{"compound": "carbon interstitial at the asymmetric Σ33 grain boundary (2̄ 1̄3 5)/(3̄ 3̄ 2) in body-centered cubic molybdenum, 33.6° misorientation", "system": "76 sites prescreened with a machine-learned potential, this one at rank 2 from the most stable, 0.72 solute atoms per square nanometre", "method": "DFT (r2SCAN)", "minimum C-Mo distance [Å]": 2.06, "carbon solute charge by Bader partitioning [e]": -1.53, "Voronoi volume of the carbon solute atom [Å^3]": 9.7}